Computed values

Compound	Space group	Case	Theory	Average distance d_avg from Pb to the 4 nearest atoms [Å]
orthorhombic GePbSiSn	No. 25	periodic 1/1 multilayer	PBEsol	2.686